Formula, Symmetry, System, expt., Method, Remark, Ionization potential (IP) [eV]
GaAlNP, R3m, "(11-20) surface plane, 3.5-Å-thick slab", -, DFT-LDA, -, 6.06
2H-CuScO2, P63/mmc, "(11-20) surface, 4.8 Å film", -, DFT (PBE), -, 4.15
TlI, -, "(110) film, about 15 Å thick", -, HSE06@PBE, -, 5.74
epsilon-GaTe, P-6m2, "sheet, 1 layer", GaTe (C2/m): ionisation energy = 4.95 eV, HSE06@PBE, -, 5.64
wurtzite aluminum antimonide, -, "(11-20) surface plane, 10.9-Å-thick slab", AlSb (phase not stated): ionisation energy = 5.22 eV (photothreshold), RPBE, -, 4.90
zinc iodide, -, "S_{I} in a sheet, 1/24 substitution", -, DFT-LDA, -, 6.01
carbon, Fd-3m, "(111) surface plane, H-passivated thin film, t = 6.2 Å", -, DFT (PBE), -, 3.76
rock-salt magnesium sulfide, -, "(001) surface plane, 15.5-Å-thick slab", -, WC, -, 5.47
CsBaI3, Pnma, "(100) surface plane, 9.1-Å-thick slab", -, r2SCAN meta-GGA, -, 6.21
InGaSbAs, P3m1, "(11-20) surface, 6.6 Å film", -, HSE06 hybrid DFT, -, 5.43
quartz (silica), P3_121, "(0001) surface plane, 12.7-Å-thick slab", SiO2 (amorphous): ionisation energy = 9.4 eV, DFT (PBEsol), -, 8.40
CuPt-ordered Ga0.5Al0.5As, -, "(11-20) surface plane, 8.1-Å-thick slab", -, PBE+D3, -, 5.20
rock-salt yttrium nitride, Fm-3m, "(001) surface plane, 7.3-Å-thick slab", -, LAK, -, 3.40
4H-cadmium iodide, P6_3mc, "sheet, 3-layer-thick film", -, r2SCAN+D3(BJ), -, 6.61
ordered In0.6Al0.4As, R3m, "(11-20) surface plane, 8.4-Å-thick slab", -, DFT (PBEsol), -, 5.11
β-V2O5, P21/m, "sheet, 2 layers", -, HSEsol, -, 9.86
HfSSe, P3m1, "sheet, 1L", -, DFT (PBE), doubtful, 5.71
ordered Ga0.5Al0.5N, P4/mmm, "(110) surface plane, 4.1-Å-thick slab", -, DFT (PBEsol), -, 4.48
β-SnF2, P212121, "(001) surface, 8.2 Å film", -, DFT (PBE), -, 5.59
InGa2As3, Imm2, "(100) surface, 6.1 Å film", -, revPBE+D3(BJ), -, 4.82
ordered GaAs0.5Sb0.5, P3m1, "(11-20) surface plane, 4.2-Å-thick slab", -, r2SCAN meta-GGA, -, 5.50
SnSi2Ge3, Imm2, "(010) surface, 6.1 Å film, hydrogen-capped", -, r2SCAN meta-GGA, -, 4.37
chalcopyrite zinc tin antimonide, -, "(110) surface plane, 4.4-Å-thick slab", -, HSE06 hybrid DFT, -, 5.18
LaCuOSe, P4/nmm, "(100) surface, 4.0 Å film", -, r2SCAN meta-GGA, -, 4.04